Computed values

1. β-PbO (Pbcm), -1% uniaxial strain along [010]: r²SCAN+rVV10 strong-absorption onset (α = 10 μm⁻¹) 2.993 eV, spectral reflectance at 589 nm 22.53 %, real part of the complex refractive index at 589 nm 2.807, extinction coefficient at 589 nm 0.000, real part of the complex refractive index at 193 nm 1.954, extinction coefficient at 193 nm 1.540 [experimental value: unstrained PbO (massicot, Pbcm): refractive index 2.51 (at 589 nm)]
2. Ag2GeS3 (Cc), +3% biaxial strain in the (001) plane, other dimensions held: PBEsol nearest-neighbor distance averaged over all atoms 2.345 Å, d<sub>min</sub>(Ag–first shell) 2.510 Å, longest Ag bond length in the first coordination shell 2.622 Å